DFT results

Task: estimate the r2SCAN+rVV10 result for monoclinic (P21/c) ZrO2 with Si on 6.25% of the cation sites and Ce on 6.25% of the cation sites (stress-free, one quasi-random Zr28Si2Ce2O64 cell) (remark: the monoclinic phase is strongly distorted).
Answer: monoclinic cell angle 97.9 ° and cell volume per cation 35.35 Å3

Q: What does transition-state theory on r2SCAN+rVV10 give for the reaction O-H* + Mo(MeCp)(CO)2(NO) → O-Mo(CO)2(NO)* + MeCpH (Mo(MeCp)(CO)2(NO) = dicarbonyl(methylcyclopentadienyl)(nitrosyl)molybdenum) at a full inhibitor layer of bis(dimethylamino)dimethylsilane (bound by SiMe2(NMe2)2 + H* → SiC4H12N* + C2H7N; 1.8 per nm²) on amorphous Al2O3 surface with an OH density of 7.2 nm⁻² (1.11 nm² cell, gas at 10 Pa) (remark: not checked against measurements; an unconfirmed saddle; one patch of a glass that a learned potential made; the slab has a lower form; with estimated vibrations)?
A: The log10 of the prefactor of the reaction from the adsorbed state in s⁻¹ at 250 °C is 11.7 and the log10 of the first-order rate constant for reaction of the adsorbed species, in s⁻¹, at 250 °C is -9.0.

Task: estimate the PBEsol (partly with r2SCAN force constants) + T-matrix result for substitutional W on the B site in cubic BN in F-43m, No. 216 (neutral, 1 unpaired electron) (remark: not checked against measurements; leaves out scattering by the defect's spin or reorientation; from a small supercell, whose images affect the defect strongly; the force constants are rough; sensitive to a small gap between the defect's levels).
Answer: phonon-scattering resonance frequency f_res 3.5 THz

Q: What does optB88-vdW//rev-vdW-DF2 give for the surface step cyclo[CH(SiH2)CHCHCHCH]* → (Cp)* + SiH2* on the Si-terminated C54-TiSi2(111) surface (remark: not checked against measurements; the surface itself rearranges)?
A: The reaction energy with each species adsorbed separately is -0.37 eV.

Task: estimate the RPBE//r2SCAN+rVV10 result for the reaction Hf* + 4 F* + 2 HCl(g) → HfF2Cl2(g) + 2 HF(g) at the added Hf atom (originally bonded to 6 F) on (100) surface of HfF4 with one extra HfF4 unit (1.52 nm² cell) (remark: r2SCAN+rVV10 missed its lab check on which materials etch).
Answer: energy of the overall reaction per atom removed 0.31 eV

Task: estimate the r2SCAN+rVV10 result for the reaction Se-Se + HF → Se-F + H-Se of one molecule with one Se-Se bond in non-crystalline GeSe2 (at one 2.41 Å bond picked for a low transition state and for a low product, with the attacked Se bonded to 1 Ge and 1 Se, and the leaving Se to 1 Ge and 1 Se at an angle of 86° to the bond, in the product) (remark: a learned potential made the glass).
Answer: QTAIM charge of the attacked Se center 0.19 e, net Bader charge on the departing Se -0.16 e, Bader charge of the molecule-derived F -0.67 e and AIM charge on the hydrogen atom being transferred -0.06 e

Task: estimate the PBEsol ΔSCF on r2SCAN+rVV10 geometries result for a C atom (bonded to 3 H and C; C-C 1.50 Å) of intact adsorbed acetylacetone (enol) on bare Rh(111) surface (coverage 1.01 per nm²) (remark: not checked against measurements).
Answer: core-level C 1s binding-energy shift (relative to C bonded to 3 H and C in gaseous Hacac, 1.49 Å from its heavy neighbour, after adding the adsorbate-free surface's work function) -1.51 eV

Q: What does ωB97M-V//ωB97X-D3(BJ) give for the W(NH2) + Cl⁻ channel of DEA to gaseous WCl(NH2) (remark: not checked against measurements; a ground state's spin is unsure)?
A: The 0 K thermochemical limit for the reaction is 0.92 eV.